Simulation summary

sodium iron oxide NaFeO2 [C2/m], Pb_Na, 1 out of 8
functional: GGA-PBE
lattice constant a: 5.407 Å
b-axis lattice constant: 3.047 Å
lattice constant c: 5.738 Å
mean distance between the dopant and its 6 nearest neighbours: 2.459 Å
atomic volume change ΔΩ/Ω0: 3.307 %

CsCl-type OsZr, Co_Os, Co doping level: 25%
functional: r²SCAN
density of states N(E) averaged over approximately EF ± 0.4 eV: 0.347 states/eV per atom
spin polarization near the Fermi level: 40.19 %
total spin magnetic moment of the cell: 1.209 μB
maximum spin magnetic moment on a single atom: 1.605 μB

Mg3SbBi [P3m1], -0.8% biaxial strain in the (0001) plane
functional: GGA-PBEsol
lattice constant a: 4.566 Å
lattice constant c: 7.290 Å

MoWS2Se2 [P-6m2], Ta_W, 1 out of 4
functional: PBE+D3(BJ)
lattice constant a: 3.232 Å
lattice constant c: 12.36 Å
mean distance between the dopant and its 6 nearest neighbours: 2.553 Å
atomic volume change ΔΩ/Ω0: 0.702 %

HfTi2CN2 [P3m1]
functional: r²SCAN
density of states N(E) averaged over approximately EF ± 0.4 eV: 0.338 states/eV per atom

titanium niobium oxide TiNbO4, (100) thin film, ~10 Å thick ({110} of the parent tetragonal lattice), outermost O replaced by Se
functional: revPBE+U
net spin moment: 0.12 μB/atom

titanium vanadium nitride Ti5VN6 [C2/m], (100)-oriented surface, 18.8 Å thick layer
functional: GGA-PBEsol
surface energy σ: 1.31 J m⁻²

In4Ga2PAs5 [P3m1], Sn substituting for As (site 2 of 5), 1 in 15
functional: GGA-PBEsol
lattice constant a: 4.183 Å
lattice constant c: 20.77 Å
mean distance between the dopant and its 4 nearest neighbours: 2.734 Å
atomic volume change ΔΩ/Ω0: 1.246 %